Simulation summary

crystal  space group  experiment  functional  bulk modulus [GPa]
DySbTe2Se  R3m  -  r²SCAN+rVV10  37
Zn2Ni3Ca  Cmmm  -  DFT-r2SCAN  112
TlZnScS3  Cmcm  -  r²SCAN+rVV10  42
Ru2DySi2  I4/mmm  -  DFT-r2SCAN  163
GaCuTeS  I212121  -  r²SCAN+rVV10  70
MoZrN  P4/nmm  -  DFT-PBEsol  263
CaSc2O  R-3m  -  DFT-r2SCAN  62
Sr2BaO3  Immm  -  r²SCAN+rVV10  89
rhodochrosite (manganese carbonate)  -  bulk modulus 107 GPa  r²SCAN+U+rVV10  115
U2O5 (diuranium pentoxide)  Pbam  -  DFT-r2SCAN  166
Sn8Al15MnO32  P1  -  DFT-r2SCAN  61
GaHg2AgSe4  I-4  -  r²SCAN+rVV10  53
MgCd2Se3  Imm2  -  DFT-r2SCAN  51
BeMg3Te4  P-43m  -  DFT-r2SCAN  42
Sr4Sn2Se9  Pbam  -  r²SCAN+rVV10  40
pyrite-type MgSe2  Pa-3  -  r²SCAN+rVV10  57
FeHfGe2  Pbam  -  DFT-r2SCAN  137
Ni19Ge12  C2  -  DFT-r2SCAN  172
CuScGe  P-62m  -  r²SCAN+rVV10  117
Ag6SrO4  Pnna  -  DFT-r2SCAN  68
Zn3Rh4W  P4/mmm  -  DFT-r2SCAN  222
GaNb3Si  Cmmm  -  DFT-r2SCAN  191
Sc2OsGa  P4/mmm  -  DFT-r2SCAN  121
PdCdSb  F-43m  -  DFT-r2SCAN  94